With r2SCAN+rVV10 with HSE06 band edges, we obtain for a vertical WTeSe/WSSe heterostructure of monolayers an electron barrier from the lower sheet into the upper of -0.568 eV. With r2SCAN+rVV10 with HSE06 band edges, we obtain for P4mm BaTiO3(100) on I-42d AgInTe2(001) a valence offset (film less substrate) of -3.01 eV and a conduction offset (film less substrate) of -0.519 eV. Calculations on tetragonal PrOCl(001) deposited on tetragonal Cu$_2$CdSiTe$_4$(001) with r2SCAN+rVV10 yield a work of separation of 0.204 J/m², a shortest distance across of 3.20 Å and an interface dipole of -0.179 eV. Calculations on cubic TaN(100) deposited on tetragonal Ba$_2$ZrO$_4$(001), fit 2 with r2SCAN+rVV10 yield a shortest distance across of 1.99 Å and an interface dipole of 2.70 eV. Calculations on P63mc ZnO(11-20) on P-4m2 AlInP2(112) [zincblende (110)] with r2SCAN+rVV10 with HSE06 band edges yield a valence offset (film less substrate) of -1.31 eV and a conduction offset (film less substrate) of -0.971 eV. Calculations on Fd-3m Co3O4(100) on Pmc21 InGaN2(100) [wurtzite (11-20)] with r2SCAN+rVV10 yield a work of separation of 3.08 J/m², a shortest distance across of 1.86 Å and an interface dipole of 0.283 eV. Calculations on F-43m ZnS(110) on R-3m KTbS2(10-14), fit 2 with r2SCAN+rVV10 yield a work of separation of 0.421 J/m², a shortest distance across of 2.35 Å and an interface dipole of 0.965 eV. With r2SCAN+rVV10, we obtain for hexagonal Mg(10$\bar{1}$1) deposited on orthorhombic Ag$_3$Sn(001) a work of separation of 1.67 J/m², a shortest distance across of 2.73 Å and a contact potential of -0.517 eV. Calculations on tetragonal SnO(001) deposited on tetragonal BaTiO$_3$(210) with r2SCAN+rVV10 yield a work of separation of 0.561 J/m², a shortest distance across of 2.16 Å and an interface dipole of 2.22 eV. Calculations on an AlGaSb (Al fraction 0.125)/AlGaSb (Al fraction 0.25) heterostructure grown on InAs(001) with HSE06 with spin–orbit coupling yield an electron barrier from the first layer into the second of 0.110 eV, a hole barrier from the first layer into the second of 0.0549 eV, a calculated first layer's gap of 0.733 eV and a calculated second layer's gap of 0.898 eV. With r2SCAN+rVV10, we obtain for orthorhombic TiSi(110) deposited on cubic InP(110) (remark: this method failed a lab check: work of separation) a work of separation of 1.65 J/m². Calculations on a vertical CaI$_2$/Sb$_2$Te$_3$ heterostructure of monolayers with r2SCAN+rVV10 with HSE06 band edges yield an electron barrier from the lower sheet into the upper of 1.99 eV. With r2SCAN+rVV10, we obtain for hexagonal Mg(0001) deposited on cubic PdSb$_2$(100) a work of separation of 1.29 J/m², a shortest distance across of 2.73 Å and a contact potential of -0.753 eV. Calculations on P4/nmm LaOCl(001) on Fd-3m Si(100) with r2SCAN+rVV10 yield a shortest distance across of 2.35 Å and an interface dipole of -0.815 eV. Calculations on Sc$_3$TaN$_4$ (Cmmm) with r²SCAN yield a formation energy of -2.00 eV per atom. Calculations on rhombohedral LaAlO$_3$(10$\bar{1}$4) deposited on cubic Sc$_4$C$_3$(110), fit 3 with r2SCAN+rVV10 yield a shortest distance across of 2.08 Å. Calculations on cubic ScAl$_3$(111) deposited on tetragonal Cu$_2$CdSnS$_4$(103), fit 3 with r2SCAN+rVV10 (remark: this method failed a lab check: work of separation) yield a work of separation of 1.43 J/m². Calculations on the tetragonal Cu$_2$ZnSnSe$_4$(100)/cubic BaSnO$_3$(100) interface with r2SCAN+rVV10 with HSE06 band edges yield a valence offset (film less substrate) of 2.32 eV and a conduction offset (film less substrate) of 0.494 eV. Calculations on orthorhombic PtSi(101) deposited on orthorhombic YScO$_3$(100) with r2SCAN+rVV10 (remark: this method failed a lab check: work of separation) yield a work of separation of 1.44 J/m². With r2SCAN+rVV10 with HSE06 band edges, we obtain for the cubic BP(100)/cubic Bi$_4$Si$_3$O$_{12}$(100) interface a valence offset (film less substrate) of 2.06 eV. With r2SCAN+rVV10, we obtain for tetragonal CuInSe$_2$(101) deposited on hexagonal MoSe$_2$(0001) a work of separation of 0.226 J/m², a shortest distance across of 2.49 Å and an interface dipole of 0.230 eV. Calculations on the monoclinic Bi$_2$Se$_3$O$_{10}$(11$\bar{1}$)/cubic SnTe(100) interface with r2SCAN+rVV10 with HSE06 band edges yield a valence offset (film less substrate) of -3.84 eV and a conduction offset (film less substrate) of 0.593 eV. With r2SCAN+rVV10 with HSE06 band edges, we obtain for a vertical InSe/GeBi$_2$Te$_4$ heterostructure of monolayers (remark: this method failed a lab check: barrier for holes) a hole barrier from the lower sheet into the upper of 1.09 eV. Calculations on hexagonal K$_3$Bi(0001) deposited on trigonal Mg$_3$Nb$_6$O$_{11}$(0001) with r2SCAN+rVV10 yield a work of separation of 1.34 J/m², a shortest distance across of 2.39 Å and an interface dipole of -2.02 eV.